LaSn3(100)/SnO2(100) stack; r²SCAN+rVV10 (remark: this method failed a lab check: work of separation); ideal work of separation (W_sep): 1.89 J/m2
Sr4As2O(001)/Si(100) stack; r²SCAN+rVV10; ideal work of separation (W_sep): 1.21 J/m2; shortest distance across the interface: 2.37 angstrom; dipole-induced potential shift at the interface: -1.93 eV